First-principles data

wurtzite Al₀.₆₇Sc₀.₃₃N(0001) capacitor with short-circuited Mo(110) electrodes, 8 cation planes thick, ordered alloy with zigzag chains of the rarer cation, bcc Mo strained to fit the film, abrupt single-domain model, with Ru in place of the metal of the electrode's first plane at its top interface, at the bottom electrode / PBEsol with a finer k-mesh on r²SCAN+rVV10 geometries (remark: the same calculation in r2SCAN+rVV10 missed its lab check; an electrode reconstructed; includes any change in the interface's bonding) / change in electron barrier height on polarisation reversal (pointing away from the electrode minus towards it) -0.26 eV
wurtzite AlN in P63mc, Sc on Al's site next to a vacancy of N, charge -1, spin 1, about Cs symmetry, nucleus: Al with 4 N at 1.86 to 1.93 Å, 3.05 Å from the atom with the most spin / DD-PBE0 on HSE06 geometries / aluminum-27 nuclear quadrupole coupling eQV_zz/h 3.68 MHz / ∫(ρ↑ − ρ↓) dV over the atom's Voronoi cell 0.048 electrons
amorphous InGaZnO_x (In/Ga/Zn molar ratio 1/2/1), O atom (neighbours Ga at 1.88 Å (which has 4 O), Zn at 2.00 Å (4 O), Zn at 2.06 Å (4 O), In at 2.37 Å (7 O)), non-defective cell, melt-quench realization 5 / HSE06 ΔSCF on r²SCAN geometries (remark: not checked against measurements; a learned potential made the glass) / core-electron binding energy shift ΔCEBE of O 1s from the O mean in the defect-free film -0.33 eV
reaction SiH3Cl* → SiH2Cl* + H* on Si-terminated CoSi2(111) precovered with 2.7 Me-amd per nm², 1.49 nm² cell, Me-amd: N,N'-dimethylacetamidinate / harmonic transition-state theory on rev-vdW-DF2 (remark: this method missed its lab check on clean surfaces' barriers; the layer has a lower arrangement that the search missed; any barrier to entering the layer is left out; DFT didn't follow the whole path) / log10(reaction probability per collision from the gas) at 300 °C, site blocking by the layer ignored -1.3
dried amorphous SiO2, with strained, exposed Si and 1.4 free OH per nm², C atom (bonded to 2 H and 2 C; C-C 1.51 to 1.52 Å) of intact adsorbed (benzene)(1,3-cyclohexadiene)ruthenium, coverage 0.69 per nm² / r²SCAN ΔSCF on r²SCAN+rVV10 geometries (remark: not checked against measurements; one small patch, and a learned potential made the glass; the surface is metastable, as it has a lower form) / core-level C 1s binding-energy shift (relative to C bonded to 2 H and 2 C in gaseous Ru(C6H6)(chd)) 1.61 eV / initial-state part of the C 1s shift (relative to C bonded to 2 H and 2 C in gaseous Ru(C6H6)(chd)) 2.20 eV / final-state (screening) part of the C 1s shift (relative to C bonded to 2 H and 2 C in gaseous Ru(C6H6)(chd)) -0.59 eV
gaseous LaCl3(NMe3), name: trichloro(trimethylamine)lanthanum / G0W0@ωB97X-D3(BJ)//ωB97X-D3(BJ) (remark: not checked against measurements) / binding energy of occupied level 1 counted down from the HOMO, degenerate levels counted once 10.8 eV / binding energy of occupied level 2 counted down from the HOMO, degenerate levels counted once 10.9 eV / binding energy of occupied level 3 counted down from the HOMO, degenerate levels counted once 11.2 eV / binding energy of occupied level 4 counted down from the HOMO, degenerate levels counted once 11.2 eV / binding energy of occupied level 5 counted down from the HOMO, degenerate levels counted once 11.6 eV / binding energy of occupied level 6 counted down from the HOMO, degenerate levels counted once 11.8 eV
Mg,Nb-codoped polar orthorhombic HfO₂ (Pca2₁) with 6.25% Mg and 12.5% Nb on the cation sites, stress-free, one Hf₂₆Nb₄Mg₂O₆₄ SQS, monodomain, 1 = long axis, 3 = polarization direction with fluorite as the nonpolar reference / r²SCAN+rVV10 (remark: not checked against measurements) / second-order elastic constant C44 90 GPa / second-order elastic constant C55 88 GPa / second-order elastic constant C66 129 GPa
isolated Ti adatom on Ta(100) / RPBE (remark: the same calculation in r2SCAN+rVV10 missed its lab check on metal adatoms) / E_ads (vs. isolated atom, negative = bound) -4.386 eV
4-atom Pd cluster on TiN(111) terminated by a complete O layer at the positions of the next N layer, most stable configuration found, no reaction with the surface / r²SCAN+rVV10 (remark: this method missed its lab check; this method wrongly makes the bulk metal magnetic; an idealized termination) / energy per atom relative to the bulk metal 1.89 eV
amorphous InGaZnO_x (In/Ga/Zn molar ratio 3/2/1), O atom (bonded to 3 In and 1 Ga; 2.98 Å from the defect) at an O vacancy holding one H (charge -1; as H on metal; the missing O was bonded to 2 In and 1 Ga; nearest metals In at 1.9 Å, In at 2.1 Å, Ga at 2.4 Å, Ga at 3.3 Å and Ga at 3.4 Å) / DFT-r2SCAN (remark: such values missed their lab check; a learned potential made the glass; it may ionize in a larger cell; metals trap two of the electrons, and in HSE06 such forms are almost never as stable as charge +1) / nuclear quadrupole coupling constant C_Q of ¹⁷O 3.34 MHz / η (EFG) 0.51
bare GaN(101̄0), band of the torsion of CH3 bonded to N (one mode per cell) at the reacting site after the step Hf(NMe2)4 → Hf(NMe2)3* + NMe2*, A_cell = 1.0 nm² / rev-vdW-DF2 (remark: not checked against measurements; the product may have lower forms) / infrared intensity per cell for polarization perpendicular to the surface 0.0 km/mol
bare Ru(0001) surface, band of the bend of SiH bonded to three Ru (2 modes per cell) at the reacting site after the step SiH3* → SiH2* + H* (earlier: SiH4 dissociates at its bond to H), A_cell = 1.0 nm² / DFT-PBEsol (remark: not checked against measurements; other bonds also changed, which the equation doesn't show; the product may have lower forms) / infrared intensity per cell for polarization perpendicular to the surface 0.0 km/mol
β-gallium oxide, S substitutional on O paired with a S substitutional on O, charge +1, spin 1/2, on the O site with 3 Ga at a mean 1.91 Å and the O site with 3 Ga at a mean 1.91 Å, about Ci symmetry, nucleus: Ga with 5 O at 1.91 to 2.12 Å and 1 S at 2.31 Å, 2.31 Å from the atom with the most spin, mean of 2 alike / DD-PBE0 on HSE06 geometries (remark: this charge is never the stable one; the isotropic part lacks core polarization) / Fermi contact term for ⁶⁹Ga -32.9 MHz / axial hyperfine coupling constant b of ⁶⁹Ga (with A∥ = a + 2b) 0.95 MHz
Al/Ru-terminated RuAl(110) with adsorbed AlH₃ / optB88-vdW//rev-vdW-DF2 (remark: the same calculation in rev-vdW-DF2 missed its lab check on binding energies) / harmonic Gibbs free energy of adsorption at 10 Pa and 200 °C -2.53 eV / harmonic Gibbs free energy of adsorption at 10 Pa and 300 °C -2.30 eV / harmonic Gibbs free energy of adsorption at 10 Pa and 400 °C -2.08 eV
a-InGaO (In:Ga = 2:1), O atom (bonded to 2 In and 1 Ga at 1.83 to 2.12 Å), non-defective cell, melt-quench realization 6 / DFT-r2SCAN (remark: such values missed their lab check; a learned potential made the glass) / nuclear quadrupole coupling constant C_Q of ¹⁷O 5.29 MHz / η (EFG) 0.29
baddeleyite-type hafnium oxide, Ca substitutional on Hf paired with an O vacancy defect, charge -1, spin 1/2, on the O site with 3 Hf at a mean 2.08 Å, about C1 symmetry, nucleus: Hf with 7 O at 2.04 to 2.25 Å, 3.38 Å from the atom with the most spin / DD-PBE0 on HSE06 geometries (remark: hardly checked against measurements for such a metal; the orbital term is left out, and may be large; the isotropic part lacks core polarization) / ¹⁷⁷Hf isotropic hyperfine parameter a_iso 18.1 MHz / ¹⁷⁷Hf anisotropic hyperfine parameter b (A∥ = a + 2b) 0.47 MHz
a-InGaO (In:Ga = 1:5), O atom (bonded to 2 In and 1 Ga at 1.84 to 2.23 Å), non-defective cell, melt-quench realization 6 / DFT-r2SCAN (remark: such values missed their lab check; a learned potential made the glass) / nuclear quadrupole coupling constant C_Q of ¹⁷O 6.09 MHz / η (EFG) 0.33
InAl₃P₄ in P4̄3m, Br substitutional on P, ordered alloy / DFT-r2SCAN / nearest-neighbour Br–Al distance, charge state +2 2.70 Å / displacement of Br from the lattice site in charge state +2 0.01 Å / nearest-neighbour Br–Al distance, charge state 0 2.44 Å / displacement of Br from the lattice site in charge state 0 0.94 Å
C in Fd-3m, W on C's site, charge 0, spin 1, about Td symmetry, nucleus: C with 3 C at 1.50 Å and 1 W at 1.87 Å, 1.87 Å from the atom with the most spin, mean of 4 alike / DFT-HSE06 / ¹³C hyperfine tensor eigenvalue with the smallest absolute value -14.5 MHz / principal ¹³C hyperfine coupling constant of intermediate magnitude -14.7 MHz / A(¹³C) principal value (largest in magnitude) -14.7 MHz / core-polarization correction to the ¹³C Fermi-contact hyperfine coupling 2.77 MHz
interstitial O atom in the vicinity of the a-Al₂O₃/a-SiO₂ interface, on the a-Al₂O₃ side, 5.5 Å from interface 2, bonds: 1 O at charge +2, 2 Al at charge -2 / TASK (remark: one site in one model; a metastable level in HSE06; includes a wider rearrangement of the stack; the defect moves or rebonds away from this site; not converged with the cell's size; its depth differs with its charge; the same calculation in HSE06 missed its lab check) / trap energy ET − EV for the 0/-1 transition, with respect to the a-Al₂O₃ valence band 1.75 eV
free-standing TiO₂(110) thin film (rutile, P42/mnm, 6 cation layers), unpassivated slab, 2×1 in-plane supercell, 1 Hf in place of Ti per 38 Å², dopants mid-slab / r²SCAN+rVV10 (remark: not checked against measurements) / site-averaged hafnium effective coordination number 5.9 / ⟨d_bond⟩ of Hf 2.044 Å / average atoms-in-molecules (AIM) charge on hafnium 2.64 e / mean Δ(bond vector) far from dopants 0.01 Å
rutile germanium dioxide in P4₂/mnm, Cd substitutional on Ge / r²SCAN with HSE06 band edges + a polaron self-interaction correction (remark: may be too deep; the host's gap may be too narrow) / (−/2−) thermodynamic transition level above the valence band edge 1.96 eV / (−/2−) thermodynamic transition level below the conduction band edge 1.79 eV
theta-Al2O3 in C2/m, Hf on Al's site next to N on O's site, charge -1, spin 1/2, on the Al site with 6 O at a mean 1.93 Å and the O site with 4 Al at a mean 1.93 Å, about Cs symmetry, nucleus: Al with 6 O at 1.83 to 2.02 Å, 4.44 Å from the atom with the most spin / DD-PBE0 on HSE06 geometries (remark: the isotropic part lacks core polarization) / isotropic component of the aluminum-27 hyperfine interaction 35.5 MHz / ²⁷Al anisotropic hyperfine constant b (A∥ = a + 2b) 1.67 MHz
H-terminated Ge(110) (one H per surface Ge atom), etch step (*Ge)(*GeH)2Ge• + SF4(g) → (*Ge)(*GeH)2GeF + SF3(g) (the dangling bond taking F from SF4), 1.36 nm² slab model / r²SCAN+rVV10 (remark: a structure isn't fully relaxed) / zero-point correction ΔE_ZPE to the energy of reaction from isolated reactants to isolated products -0.06 eV